DFT results

formula; case; theory; remark; result
GeSe2 in non-crystalline form; one CO2 molecule, one amorphous cell, at the diffusion path's bottleneck, nearest atom 2.13 Å from its center in the gas-free matrix, minimum penetrant–matrix distance O–Se 2.97 Å; transition-state theory on r2SCAN+rVV10; "not checked against measurements; a learned potential made the glass; uncertain by an order of magnitude or more; a real film may be far more permeable"; "log10 permeability coefficient (mol m⁻¹ s⁻¹ Pa⁻¹) for that cell at 200 °C, dilute gas -18.7; log10 permeability coefficient (mol m⁻¹ s⁻¹ Pa⁻¹) for that cell at 400 °C, dilute gas -17.6"
amorphous Si40O70 cell representing SiOₓ at x = 1.75; one HF molecule; transition-state theory on rev-vdW-DF2 on r2SCAN+rVV10 geometries; "not checked against measurements; the glass is a bond-switching model; uncertain by an order of magnitude or more; a real film may be far more permeable; in some cells one of the path's saddles is unconfirmed, so the barrier may be too low"; "base-10 logarithm of the dilute-gas permeability P in mol/(m s Pa) at 200 °C, median across 5 cells -18.5; base-10 logarithm of the dilute-gas permeability P in mol/(m s Pa) at 400 °C, median across 5 cells -17.5; base-10 logarithm of the dilute-gas permeability P in mol/(m s Pa) at 900 °C, median across 5 cells -16.4"
amorphous Zr2Al2O7; one Kr atom; transition-state theory on rev-vdW-DF2 on r2SCAN+rVV10 geometries; "not checked against measurements; a learned potential made the glass; uncertain by an order of magnitude or more; a real film may be far more permeable; in some cells the gas only turns or shifts at the saddle, or a lower path may be missing, or what the saddle joins is unconfirmed, or the barrier is only a lower bound for its path"; "base-10 logarithm of the dilute-gas permeability P in mol/(m s Pa) at 25 °C, median across 5 cells -122.1; base-10 logarithm of the dilute-gas permeability P in mol/(m s Pa) at 200 °C, median across 5 cells -82.3; base-10 logarithm of the dilute-gas permeability P in mol/(m s Pa) at 400 °C, median across 5 cells -62.2"
amorphous Ga2O3; one Kr atom; transition-state theory on rev-vdW-DF2 on r2SCAN+rVV10 geometries; "not checked against measurements; a learned potential made the glass; uncertain by an order of magnitude or more; a real film may be far more permeable; in some cells a lower path may be missing, or the barrier is only a lower bound for its path"; "base-10 logarithm of the dilute-gas permeability P in mol/(m s Pa) at 25 °C, median across 5 cells -95.9; base-10 logarithm of the dilute-gas permeability P in mol/(m s Pa) at 200 °C, median across 5 cells -65.8; base-10 logarithm of the dilute-gas permeability P in mol/(m s Pa) at 400 °C, median across 5 cells -50.5"
MgSiO3 in non-crystalline form; one H2O molecule, at one cell's bottleneck, in a ring of 2 Mg, 5 Si and 7 O atoms, centred 1.65 Å from the nearest atom of the undisturbed glass, closest contact H to O 1.65 Å; transition-state theory on r2SCAN+rVV10; "not checked against measurements; a learned potential made the glass; may hold only below about 10^-10 Pa; for the intact gas, which may also react with the glass; a lower path may be missing; uncertain by an order of magnitude or more; a real film may be far more permeable"; log10 permeability coefficient (mol m⁻¹ s⁻¹ Pa⁻¹) for that cell at 25 °C, dilute gas -26.4
Hf2Si2O5N2 in non-crystalline form; one H2O molecule, at one cell's bottleneck, in a ring of 3 Hf, 2 Si, 1 N and 4 O atoms, centred 1.84 Å from the nearest atom of the undisturbed glass, closest contact H to O 1.45 Å; transition-state theory on r2SCAN+rVV10; "not checked against measurements; a learned potential made the glass; for the intact gas, which may also react with the glass; uncertain by an order of magnitude or more; a real film may be far more permeable"; "log10 permeability coefficient (mol m⁻¹ s⁻¹ Pa⁻¹) for that cell at 200 °C, dilute gas -32.2; log10 permeability coefficient (mol m⁻¹ s⁻¹ Pa⁻¹) for that cell at 400 °C, dilute gas -27.5; log10 permeability coefficient (mol m⁻¹ s⁻¹ Pa⁻¹) for that cell at 900 °C, dilute gas -22.6"
GeS2 in non-crystalline form; one N2 molecule; transition-state theory on r2SCAN on r2SCAN+rVV10 geometries; "not checked against measurements; a learned potential made the glass; uncertain by an order of magnitude or more; a real film may be far more permeable; in some cells the top is approximate, as no saddle converged, or one of the path's saddles is unconfirmed, so the barrier may be too low, or the energy may include a settling of the glass"; "base-10 logarithm of the dilute-gas permeability P in mol/(m s Pa) at 25 °C, median across 5 cells -27.7; base-10 logarithm of the dilute-gas permeability P in mol/(m s Pa) at 200 °C, median across 5 cells -22.9; base-10 logarithm of the dilute-gas permeability P in mol/(m s Pa) at 400 °C, median across 5 cells -20.4"
LaAlO3 in non-crystalline form; one Kr atom, one amorphous cell, at the diffusion path's bottleneck, nearest atom 1.93 Å from its center in the gas-free matrix, minimum penetrant–matrix distance Kr–O 2.66 Å; transition-state theory on r2SCAN+rVV10; "not checked against measurements; a learned potential made the glass; bonds of the glass change; uncertain by an order of magnitude or more; a real film may be far more permeable"; "log10 permeability coefficient (mol m⁻¹ s⁻¹ Pa⁻¹) for that cell at 25 °C, dilute gas -68.6; log10 permeability coefficient (mol m⁻¹ s⁻¹ Pa⁻¹) for that cell at 200 °C, dilute gas -48.6; log10 permeability coefficient (mol m⁻¹ s⁻¹ Pa⁻¹) for that cell at 400 °C, dilute gas -38.5"
normal-density amorphous SiO2 generated by bond switching; one HF molecule, at one cell's bottleneck, in a ring of 7 Si and 7 O atoms, centred 2.41 Å from the nearest atom of the undisturbed glass, closest contact H to O 1.66 Å; transition-state theory on r2SCAN+rVV10; "not checked against measurements; the glass is a bond-switching model; uncertain by an order of magnitude or more; a real film may be far more permeable"; "log10 permeability coefficient (mol m⁻¹ s⁻¹ Pa⁻¹) for that cell at 200 °C, dilute gas -13.5; log10 permeability coefficient (mol m⁻¹ s⁻¹ Pa⁻¹) for that cell at 400 °C, dilute gas -13.9; log10 permeability coefficient (mol m⁻¹ s⁻¹ Pa⁻¹) for that cell at 900 °C, dilute gas -14.2"
amorphous Y2O3; one N2 molecule; transition-state theory on PBE0-D3(BJ) on r2SCAN+rVV10 geometries; "not checked against measurements; a learned potential made the glass; uncertain by an order of magnitude or more; a real film may be far more permeable; in some cells the gas is partly an ion, which semilocal DFT favours, or a lower path may be missing, or one of the path's saddles is unconfirmed, so the barrier may be too low"; "base-10 logarithm of the dilute-gas permeability P in mol/(m s Pa) at 25 °C, median across 5 cells -75.4; base-10 logarithm of the dilute-gas permeability P in mol/(m s Pa) at 200 °C, median across 5 cells -53.3; base-10 logarithm of the dilute-gas permeability P in mol/(m s Pa) at 400 °C, median across 5 cells -42.0"
borosilicate glass with four B to 15 Si (modelled as Si30B8O72); one NH3 molecule; transition-state theory on PBE0-D3(BJ) on r2SCAN+rVV10 geometries; "not checked against measurements; the glass is a bond-switching model; may hold only below about 10^-2 Pa; uncertain by an order of magnitude or more; a real film may be far more permeable; in some cells a lower path may be missing"; base-10 logarithm of the dilute-gas permeability P in mol/(m s Pa) at 25 °C, median across 5 cells -28.1
GeO2 in non-crystalline form; one He atom; transition-state theory on rev-vdW-DF2 on r2SCAN+rVV10 geometries; "not checked against measurements; a learned potential made the glass; uncertain by an order of magnitude or more; a real film may be far more permeable"; "base-10 logarithm of the dilute-gas permeability P in mol/(m s Pa) at 25 °C, median across 5 cells -17.3; base-10 logarithm of the dilute-gas permeability P in mol/(m s Pa) at 200 °C, median across 5 cells -15.7; base-10 logarithm of the dilute-gas permeability P in mol/(m s Pa) at 400 °C, median across 5 cells -14.9"
InGaZnO4 in non-crystalline form; one N2 molecule; transition-state theory on r2SCAN on r2SCAN+rVV10 geometries; "not checked against measurements; a learned potential made the glass; uncertain by an order of magnitude or more; a real film may be far more permeable; in some cells the gas reacts beyond the saddle, or the gas is partly an ion, which semilocal DFT favours, or a lower path may be missing, or what the saddle joins is unconfirmed, or the barrier is only a lower bound for its path, or one of the path's saddles is unconfirmed, so the barrier may be too low"; "base-10 logarithm of the dilute-gas permeability P in mol/(m s Pa) at 25 °C, median across 5 cells -86.7; base-10 logarithm of the dilute-gas permeability P in mol/(m s Pa) at 200 °C, median across 5 cells -60.4; base-10 logarithm of the dilute-gas permeability P in mol/(m s Pa) at 400 °C, median across 5 cells -47.1"
amorphous As2Se3; one HF molecule, at one cell's bottleneck, centred 2.54 Å from the nearest atom of the undisturbed glass, closest contact H to Se 2.44 Å; transition-state theory on r2SCAN+rVV10; "not checked against measurements; a learned potential made the glass; may hold only below about 10^3 Pa; uncertain by an order of magnitude or more; a real film may be far more permeable"; log10 permeability coefficient (mol m⁻¹ s⁻¹ Pa⁻¹) for that cell at 25 °C, dilute gas -15.2
ZnSnO3 in non-crystalline form; one H2O molecule; transition-state theory on PBE0-D3(BJ) on r2SCAN+rVV10 geometries; "not checked against measurements; a learned potential made the glass; for the intact gas, which may also react with the glass; may be too low, as a cell with no path isn't counted; uncertain by an order of magnitude or more; a real film may be far more permeable"; "log10 molar permeability in mol/(m s Pa), 200 °C, dilute gas, median of one model cell -44.5; log10 molar permeability in mol/(m s Pa), 400 °C, dilute gas, median of one model cell -36.2"
amorphous TiSi2O6; one Ne atom, at one cell's bottleneck, in a ring of 3 Ti, 3 Si and 6 O atoms, centred 2.17 Å from the nearest atom of the undisturbed glass, closest contact Ne to O 2.45 Å; transition-state theory on r2SCAN+rVV10; "not checked against measurements; a learned potential made the glass; uncertain by an order of magnitude or more; a real film may be far more permeable"; "log10 permeability coefficient (mol m⁻¹ s⁻¹ Pa⁻¹) for that cell at 25 °C, dilute gas -21.5; log10 permeability coefficient (mol m⁻¹ s⁻¹ Pa⁻¹) for that cell at 200 °C, dilute gas -18.7; log10 permeability coefficient (mol m⁻¹ s⁻¹ Pa⁻¹) for that cell at 400 °C, dilute gas -17.2; log10 permeability coefficient (mol m⁻¹ s⁻¹ Pa⁻¹) for that cell at 900 °C, dilute gas -15.7"
HfAl2O5 in non-crystalline form; one N2 molecule; transition-state theory on r2SCAN on r2SCAN+rVV10 geometries; "not checked against measurements; a learned potential made the glass; for the intact gas, which may also react with the glass; uncertain by an order of magnitude or more; a real film may be far more permeable; in some cells the gas is partly an ion, which semilocal DFT favours, or one of the path's saddles is unconfirmed, so the barrier may be too low, or a lower path may be missing, or the gas reacts beyond the saddle"; "base-10 logarithm of the dilute-gas permeability P in mol/(m s Pa) at 25 °C, median across 5 cells -101.1; base-10 logarithm of the dilute-gas permeability P in mol/(m s Pa) at 200 °C, median across 5 cells -69.7; base-10 logarithm of the dilute-gas permeability P in mol/(m s Pa) at 400 °C, median across 5 cells -53.7"